{"compound": "S1 Se1 Sn1", "space_group": "Imma, No. 74", "system": "point defect Sn_{i}[0], 24-atom simulation cell, with respect to the elemental phases", "method": "PBEsol", "E_form [eV]": -0.06}
{"compound": "Br4 F2 Mg3", "space_group": "I4/mmm, No. 139", "system": "(1 0 0) surface plane, t_film = 15.4 Å", "method": "WC", "electron affinity (EA) [eV]": 3.58}
{"compound": "Ge2 La1 Ni2", "space_group": "I4/mmm, No. 139", "system": "(1 0 0) surface plane, t_film = 4.2 Å", "method": "r2SCAN", "WF [eV]": 3.90}
{"compound": "rhombohedral bismuth", "system": "(0001) surface plane, t_film = 15.5 Å", "method": "PBEsol", "WF [eV]": 4.13, "lab value": "Bi (R-3m): work function 4.4 eV (average over several experimental determinations)"}
{"compound": "TaN (tantalum mononitride)", "system": "slab cut parallel to the (10-10) plane, ~7 Å thick, outermost Ta replaced by Nb", "method": "revPBE", "N(E) within ~0.2 eV of EF [states/eV per atom]": 0.414}
{"compound": "Hf3 N8 Sn3", "space_group": "R-3m, No. 166", "system": "point defect Va_{N}[0] (next to 3 Hf and 1 Sn), 28-atom simulation cell, with respect to the elemental phases", "method": "PET-OMat-S (machine-learned potential)", "E_form [eV]": 2.18}
{"compound": "MnO (manganese monoxide)", "system": "slab cut parallel to the (001) plane, ca. 11 Å thick", "method": "PBEsol", "remark": "not the ground state", "net spin moment [Bohr magnetons per atom]": 2.42}
{"compound": "ordered Ge0.5SiSn0.5C", "space_group": "P3m1, No. 156", "system": "point defect Ga_{Ge}, 11.1% Ga substitution", "method": "PBE", "N(E) within ~0.4 eV of EF [states/eV per atom]": 0.126}
{"compound": "rock-salt strontium sulphide", "space_group": "Fm-3m, No. 225", "system": "(0 0 1) surface plane, t_film = 11.8 Å", "method": "HSEsol", "ionization potential (IP) [eV]": 5.21}
{"compound": "GaN", "space_group": "P63mc", "system": "neutral N interstitial, under +3.6% of biaxial strain in the (0001) plane, 36-atom cell, N-rich", "method": "PET-OMat-S (machine-learned potential)", "E_form [eV]": 3.53}
{"compound": "Al1 As3 Ba3", "space_group": "Cmce, No. 64", "method": "PBE", "remark": "doubtful: it includes the strain energy of another functional's geometry", "formation enthalpy [eV atom⁻¹]": -1.15}
{"compound": "ordered Hf0.5Zr0.5C", "space_group": "P4/mmm, No. 123", "system": "(1 1 0) surface plane, t_film = 6.9 Å", "method": "rev-vdW-DF2", "N(E) within ~0.2 eV of EF [states/eV per atom]": 0.191}